* CsCaI3 in P63/mmc, carriers: both: a calculation of masses (PBEsol's bands fitted to HSE06's, with spin-orbit coupling) HSE06 electron effective mass along the lightest direction 0.44 m₀, largest principal electron effective mass (HSE06) 0.97 m₀, HSE06 electron DOS mass 0.70 m₀, assured HSE06 electron DOS effective mass 0.70 m₀, electron Fermi-surface complexity factor calculated with the HSE06 hybrid functional 1.0, assured Fermi surface complexity factor for electrons from HSE06 1.0
* ThCa$_2$As$_2$Br$_2$ in No. 166, carriers: electrons: a calculation of masses (PBEsol's bands fitted to HSE06's, without spin-orbit coupling) HSE06 electron effective mass along the lightest direction 0.39 m₀, largest principal electron effective mass (HSE06) 2.20 m₀, HSE06 electron DOS mass 1.69 m₀, assured HSE06 electron DOS effective mass 1.69 m₀, electron Fermi-surface complexity factor calculated with the HSE06 hybrid functional 5.6, assured Fermi surface complexity factor for electrons from HSE06 5.6